{"compound": "SrHfO3", "space_group": "Cmcm", "system": "+3% biaxial strain in the (001) plane", "method": "GGA-PBEsol", "remark": "without LO-TO splitting", "highest zone-center phonon [cm-1]": 726}
{"compound": "Al2Ga3N3P2", "space_group": "R3m, no. 160", "system": "with the lattice vectors of Ga3Al2N3As2", "method": "GGA-PBEsol", "remark": "without LO-TO splitting", "highest zone-center phonon [cm-1]": 657}
{"compound": "Sn2HfS6", "space_group": "P-31m, no. 162", "method": "r2SCAN+D3(BJ)", "remark": "without LO-TO splitting", "highest zone-center phonon [cm-1]": 332}
{"compound": "MgHg3RhNi", "space_group": "C2/m", "system": "at 12 GPa", "method": "r²SCAN", "remark": "without LO-TO splitting", "highest zone-center phonon [cm-1]": 371}